Calculated properties

dried non-crystalline SiO2 with strained, surface-exposed Si and free OH at an areal density of 1.4 nm⁻², surface O atom (bonded to H and Si; donating an H bond to O; 2.5 Å below the adsorbate-free surface's top heavy atom) beside reacted acetic acid (split into C2H3O2 (on Si) and H (on O)), adsorbed at a surface density of 0.69 × 10¹⁴ per cm² by HSE06 ΔSCF on r2SCAN+rVV10 geometries (remark: its lab check passed, but had no case like this; one small patch, and a learned potential made the glass; the surface is metastable, as it has a lower form; other products may be lower) -> BE(O 1s) relative to E_vac of the surface prior to adsorption (single-line experimental calibration) 537.82 eV, O 1s chemical shift referenced to the substrate's own O 1s line -0.34 eV
amorphous HfO2 with a surface OH density of 6.7 nm⁻², O atom (bonded to H and C, and to Hf of the surface; donating an H bond to O) of intact adsorbed MeOH, adsorbed at a surface density of 0.84 × 10¹⁴ per cm² by PBEsol ΔSCF on r2SCAN+rVV10 geometries (remark: its lab check passed, but had no case like this; one small patch, and a learned potential made the glass) -> BE(O 1s) relative to E_vac of the surface prior to adsorption (single-line experimental calibration) 537.66 eV, O 1s chemical shift referenced to the substrate's own O 1s line 3.15 eV
clean amorphous InGaZnO4, surface O atom (bonded to Ga, Zn and In, and to Si of the adsorbate; 1.8 Å below the adsorbate-free surface's top heavy atom) beside intact adsorbed SiF4, adsorbed at a surface density of 0.86 × 10¹⁴ per cm² by PBEsol ΔSCF on r2SCAN+rVV10 geometries (remark: its lab check passed, but had no case like this; one small patch, and a learned potential made the glass) -> BE(O 1s) relative to E_vac of the surface prior to adsorption (single-line experimental calibration) 536.93 eV, O 1s chemical shift referenced to the substrate's own O 1s line 0.84 eV
a-HfO2-coated a-In3GaZn2O8, mean line of the regular O atoms inside the amorphous HfO2 in a stack by PBEsol ΔSCF on HSE06 geometries (remark: one small model of the interface; includes this model's interface dipole) -> E_B(O 1s) with respect to the VBM of a-In3GaZn2O8, calibrated with a single experimental peak 528.92 eV
amorphous Ta2O5 with 4.7 OH per nm², surface O atom (bonded to H and Ta, and to Al of the adsorbate; 2.2 Å below the adsorbate-free surface's top heavy atom) beside the adsorbed product of the step O-H* + AlMe3 → O-AlMe2* + CH4, coverage 0.79 per nm² by HSE06 ΔSCF on r2SCAN+rVV10 geometries (remark: its lab check passed, but had no case like this; one small patch, and a learned potential made the glass; the surface is metastable, as it has a lower form; the product may have lower forms) -> BE(O 1s) relative to E_vac of the surface prior to adsorption (single-line experimental calibration) 536.60 eV, O 1s chemical shift referenced to the substrate's own O 1s line 1.28 eV
bare W(110), O atom (bonded to 3 W of the surface; one of 2 alike) of reacted O2 (split into 2 × O (on W)), coverage 0.88 per nm² by r2SCAN ΔSCF on r2SCAN+rVV10 geometries (remark: its lab check passed, but had no case like this; other products may be lower) -> binding energy E_b of the oxygen 1s level with respect to the Fermi energy after calibration to one experimental line 530.50 eV
bare α-Al2O3(0001), O atom (bonded to N, and to Al of the surface) of intact adsorbed N2O, coverage 0.73 per nm² by r2SCAN ΔSCF on r2SCAN+rVV10 geometries (remark: less sure, as electrons probably drifted into a level that the hole pulls down) -> BE(O 1s) relative to E_vac of the surface prior to adsorption (single-line experimental calibration) 541.79 eV, O 1s chemical shift referenced to the substrate's own O 1s line 6.45 eV, screening component of the substrate-referenced oxygen 1s binding-energy shift 0.96 eV
bare Cu(111) slab, O atom (bonded to C and Si, and to Cu of the surface) of intact adsorbed SiMe3(OMe), adsorbed at a surface density of 1.14 × 10¹⁴ per cm² by PBEsol ΔSCF on r2SCAN+rVV10 geometries (remark: its lab check passed, but had no case like this) -> binding energy E_b of the oxygen 1s level with respect to the Fermi energy after calibration to one experimental line 532.23 eV
TaC(001)/m-HfO2(001)/TaC(001) stack, O atom (bonded to 2 Hf at 2.03 to 2.04 Å and 1 Ta at 2.14 Å; 2.1 Å into the monoclinic HfO2(001) from the electrode's outer plane) in a stack by r2SCAN ΔSCF (remark: atoms' shifts narrowly missed their lab check; one small model of the interface; the oxide's binding energies are probably too high) -> binding energy of the oxygen 1s core level from the Fermi energy, calibrated using one experimental line 530.83 eV
p(2×2)-O/Ir(111) (0.25 ML, fcc hollow), O atom (bonded to C, and to Ir of the surface) of intact adsorbed hexafluoroacetylacetone (enol), adsorbed at a surface density of 0.98 × 10¹⁴ per cm² by RPBE ΔSCF on r2SCAN+rVV10 geometries (remark: its lab check passed, but had no case like this; a bond of the surface opens) -> binding energy E_b of the oxygen 1s level with respect to the Fermi energy after calibration to one experimental line 531.27 eV
clean wurtzite ZnO(10-10), surface O atom (bonded to 3 Zn, and to Hf of the adsorbate; level with the adsorbate-free surface's top heavy atom; one of 2 alike) beside the adsorbed product of the step HfCl4 → HfCl3* + Cl*, adsorbed at a surface density of 0.75 × 10¹⁴ per cm² by HSE06 ΔSCF on r2SCAN+rVV10 geometries (remark: its lab check passed, but had no case like this; the product may have lower forms) -> BE(O 1s) relative to E_vac of the surface prior to adsorption (single-line experimental calibration) 535.99 eV, O 1s chemical shift referenced to the substrate's own O 1s line 0.62 eV
amorphous SiO2 between W(110) electrodes with 1.8 more O per nm², O atom (bonded to 1 Si at 1.67 Å and 1 W at 1.91 Å with an angle of 103°; 2.1 Å into the amorphous SiO2 from the electrode's outer plane) in a stack by PBEsol ΔSCF on r2SCAN geometries (remark: atoms' shifts narrowly missed their lab check; one small model of the interface; the stack has a lower, rebuilt form; the oxide's binding energies are probably too high) -> binding energy of the oxygen 1s core level from the Fermi energy, calibrated using one experimental line 530.28 eV
bare Si(100) in the p(2×2) buckled-dimer reconstruction, O atom (in C4H10AlO; bonded to C and Al, and to Si of the surface) of reacted AlMe2(OiPr) (split into C4H10AlO (on Si) and CH3 (on Si)), adsorbed at a surface density of 0.85 × 10¹⁴ per cm² by r2SCAN ΔSCF on r2SCAN+rVV10 geometries (remark: its lab check passed, but had no case like this; other products may be lower) -> BE(O 1s) relative to E_vac of the surface prior to adsorption (single-line experimental calibration) 538.19 eV
clean RuO2(110), surface O atom (bonded to 3 Ru; 2.4 Å below the surface's top heavy atom; one of 6 alike) by PBEsol ΔSCF on r2SCAN+rVV10 geometries -> binding energy E_b of the oxygen 1s level with respect to the Fermi energy after calibration to one experimental line 529.63 eV, O 1s chemical shift referenced to the substrate's own O 1s line -0.20 eV
hydroxylated rutile SnO2(110), with 4.7 terminal OH and 4.7 bridging OH per nm², surface O atom (bonded to H and Sn; accepting an H bond from O; level with the surface's top heavy atom; one of 6 alike) by r2SCAN ΔSCF on r2SCAN+rVV10 geometries (remark: its lab check passed, but had no case like this) -> O 1s BE (vs. E_vac, one-point calibration to experiment) 536.67 eV, O 1s chemical shift referenced to the substrate's own O 1s line 0.67 eV, initial-state contribution to the substrate-referenced oxygen 1s binding-energy shift -0.45 eV, screening component of the substrate-referenced oxygen 1s binding-energy shift 1.12 eV
O-terminated TiN(111) (1 ML of O on the sites of the next N layer, with H on one third of the O atoms), surface O atom (bonded to H and 3 Ti; level with the adsorbate-free surface's top heavy atom) beside adsorbed atomic H, adsorbed at a surface density of 1.08 × 10¹⁴ per cm² by PBEsol ΔSCF on r2SCAN+rVV10 geometries (remark: its lab check passed, but had no case like this; an idealized termination; at best metastable, as a reacted form is lower) -> binding energy E_b of the oxygen 1s level with respect to the Fermi energy after calibration to one experimental line 532.84 eV